When Sn7Ge3 (P21) is calculated with r2SCAN meta-GGA, the crystal density is 5.57 g/cc, the E_hull (compound itself excluded from the hull) is 44 meV atom⁻¹, the crystal binding energy relative to isolated atoms is 3.40 eV per atom and the DOS at EF is 0.01 per eV per atom.